Calculated properties

3C-carborundum, Cu_Si defect, net spin 3 μB at charge 0 and 2 μB at charge -1 by r2SCAN meta-GGA (remark: the spin is unsure; such barriers missed their lab check, and real ones can be far lower) → Marcus activation energy for electron capture by the defect in charge state 0 0.17 eV, classical barrier for hole capture at charge state -1 (configuration-coordinate diagram) 0.85 eV, Marcus barrier for hole capture in charge state -1 0.75 eV
Al(CH₃)₂Cl adsorbate on NiAl(100), Al-terminated by optB88-vdW//rev-vdW-DF2 (remark: the same calculation in rev-vdW-DF2 missed its lab check) → E_ads (negative if bound) -2.01 eV, formation energy w.r.t. Al(s) + CH₄(g) + HCl(g) + H₂(g) -2.08 eV
reaction CH₃CH₂I* → C₂H₅* + I* on Ru(0001) precovered with 1.3 hfac per nm², 1.59 nm² cell, hfac: hexafluoroacetylacetonate by RPBE//rev-vdW-DF2 (remark: not checked against measurements) → ΔE of reaction with adsorbates at infinite separation -1.10 eV
zero-bias MIM junction of FE ZrO₂(111) (Pca2_1) with Ru(0001) on both sides, 8 cation planes thick, hcp Ru strained to fit the film, abrupt single-domain model, polarization counted from cubic fluorite by RPBE on r2SCAN+rVV10 geometries (remark: not checked against measurements) → internal electric field along the film normal (positive along the polarization) 1.1 MV/cm
the reaction Pt(MeCp)(CH3)3* + H* → Pt(MeCp)(CH3)2* + CH4* on Pt(111) by r2SCAN+rVV10//rev-vdW-DF2 (remark: the same calculation in rev-vdW-DF2 missed its lab check) → E_a relative to separately adsorbed reactants 1.31 eV
gold (111) surface, bare before adsorption, with 3.4 × 10¹⁴ F atoms/cm² adsorbed, 0.87 nm² cell by rev-vdW-DF2//r2SCAN+rVV10 (remark: r2SCAN+rVV10 missed its lab check on level shifts) → work function 6.33 eV, work function change relative to the unmodified surface 0.89 eV
zinc blende GaN with Zn on 4.17% of the cation sites and Ge on 4.17% of the cation sites, stress-free, one quasi-random Ga44Zn2Ge2N48 cell by GGA-PBEsol (remark: not checked against measurements) → energy above the wurtzite phase 16.7 meV per formula unit
β-gallium sesquioxide, Li_Ga-Hᵢ pair, charge 0, spin 1/2, on the Ga site with 4 O at a mean 1.84 Å, about C1 symmetry, nucleus: Li with 4 O at 1.79 to 2.01 Å, part of the defect, 1.9 Å from the atom with the most spin by HSE06 hybrid DFT → ⁷Li A-tensor eigenvalue with the smallest absolute value 2.63 MHz, intermediate-magnitude principal value of the ⁷Li hyperfine tensor -5.91 MHz, largest-magnitude principal value of the ⁷Li hyperfine tensor -6.79 MHz
Si on C's site near the interface of SiO2 on 4H-SiC(1-100), 5.6 Å into the 4H-SiC from interface 1, at a site bonded to 4 Si by r2SCAN meta-GGA (remark: one site in one model; shallow levels aren't counted) → favored charge state with the Fermi energy at the 4H-SiC VBM 1 e, thermodynamically stable charge state with the Fermi level at the 4H-SiC CBM 0.00 e
prereaction complex for the ligand exchange In(CH₃)₃(g) + SiCl(CH₃)₃(g) → In(CH₃)₂Cl(g) + Si(CH₃)₄(g), singlet by ωB97M-V//ωB97X-D3(BJ) (remark: not checked against measurements) → enthalpy at 298 K with respect to the infinitely separated reactants -29.6 kJ/mol
reaction Cu(CH₃CH(CH₃)NC(CH₂)NCH(CH₃)CH₃)* → Cu* + CH₃CH(CH₃)NC(CH₂)NCH(CH₃)CH₃* on Al/Cu-terminated η2-CuAl(001) (axes b < c < a) by harmonic transition-state theory on rev-vdW-DF2 (remark: this method missed its lab check on barriers) → 200 °C forward rate constant, log10(k/s⁻¹) 3.2, 300 °C forward rate constant, log10(k/s⁻¹) 5.0, 400 °C forward rate constant, log10(k/s⁻¹) 6.2, log10 of the reverse rate constant in s⁻¹ at 300 °C, per site at unit coverages 5.2
Ga vacancy near the GaN(0001)/Al₂SiO₅ interface, 6.1 Å into the GaN from interface 1, the Ga face, (0001), of GaN against Al2SiO5, at a site bonded to 4 N by HSE06 hybrid DFT (remark: one site in one model; the defect moves or rebonds away from this site; a broken-symmetry spin state; this method missed its lab check) → U_eff (q = +1) -0.91 eV